Calculated properties

Task: estimate the DFT-PBEsol result for a (100) slab of In$_2$Sn$_5$ [Immm, No. 71] (film 6.7 angstroms in thickness) (remark: doubtful: the cells may differ in a second way, such as a distortion that only some of them made, so their differences needn't come from the stated change).
Answer: specific surface energy 0.35 J/m^2

Q: What does HSEsol give for a (010) slab of WMoSiGe$_3$ [Cm, No. 8] (film 9.8 angstroms in thickness) (remark: doubtful: it includes the strain energy of another functional's geometry)?
A: The specific surface energy is 2.67 J/m^2.

Q: What does SevenNet-l3i5 (machine-learned potential) give for a (010) slab of Cs$_4$RhO$_4$ [C2/m, No. 12] (film 6.6 angstroms in thickness)?
A: The specific surface energy is 0.19 J/m^2.

Q: What does DFT-PBEsol give for a (010) slab of Ba$_2$CaS$_3$ [Immm, No. 71] (film 12.3 angstroms in thickness)?
A: The specific surface energy is 0.34 J/m^2.

Q: What does MEAM (force field) give for a (110) slab of Ag$_3$Cu$_2$ [I4/mmm, No. 139] (film 4.0 angstroms in thickness)?
A: The specific surface energy is 1.03 J/m^2.

Task: estimate the HISS result for the (110) surface of NbRhCuIn [F-43m] (11.1 Å film) (remark: doubtful: it includes the strain energy of another functional's geometry).
Answer: specific surface energy 1.99 J/m^2

Q: What does N12 give for a (110) slab of Ta$_4$WMo [P4/mmm, No. 123] (film 4.5 angstroms in thickness) (remark: doubtful: it includes the strain energy of another functional's geometry)?
A: The specific surface energy is 2.97 J/m^2.

Task: estimate the hybrid DFT (HSE06) result for a (11$\bar{2}$0) slab of Ni$_2$AuSn$_2$ [P3m1, No. 156] (film 4.3 angstroms in thickness) (remark: doubtful: it includes the strain energy of another functional's geometry).
Answer: specific surface energy 1.06 J/m^2

Q: What does r2SCAN+SOC give for a (10$\bar{1}$0) slab of LiSnS$_2$ [R$\bar{3}$m, No. 166] (film 8.7 angstroms in thickness) (remark: doubtful: it includes the strain energy of another functional's geometry)?
A: The specific surface energy is 0.31 J/m^2.

Q: What does r2SCAN+SOC give for a (10$\bar{1}$0) slab of Mg$_3$La$_3$PdAu$_2$ [P$\bar{6}$2m, No. 189] (film 6.7 angstroms in thickness) (remark: doubtful: it includes the strain energy of another functional's geometry)?
A: The specific surface energy is 1.07 J/m^2.

Task: estimate the MACE-MPA-0 (machine-learned potential) result for a (100) slab of BaZnAlSi$_2$ [I$\bar{4}$m2, No. 119] (film 4.4 angstroms in thickness).
Answer: specific surface energy 0.67 J/m^2

Task: estimate the hybrid DFT (HSE06) result for the (10-10) surface of Y2Pd6Sb3 [P-62m] (13.1 Å film) (remark: doubtful: it includes the strain energy of another functional's geometry).
Answer: specific surface energy 0.81 J/m^2

Experiment gives CdO (Fm-3m) a mean surface energy of 0.5 J/m² (rough surface enthalpy from heat of dissolution of powder, heat of solution calorimetry).
Task: estimate the hybrid DFT (HSE06) result for a (100) slab of CdO [I4/mcm, No. 140] (film 7.6 angstroms in thickness).
Answer: specific surface energy 0.54 J/m^2

Task: estimate the DFT (r2SCAN) result for a (001) slab of SrZnCl$_4$ [I4$_1$/a, No. 88] (film 10.7 angstroms in thickness).
Answer: specific surface energy 0.25 J/m^2

Task: estimate the MACE-MPA-0 (machine-learned potential) result for a (010) slab of Nb$_8$Fe [Fmmm, No. 69] (film 19.4 angstroms in thickness).
Answer: specific surface energy 2.22 J/m^2

Task: estimate the PET-OMat-S (machine-learned potential) result for a (100) slab of Rb$_2$TiCl$_4$Br$_2$ [I4/mmm, No. 139] (film 10.7 angstroms in thickness).
Answer: specific surface energy 0.06 J/m^2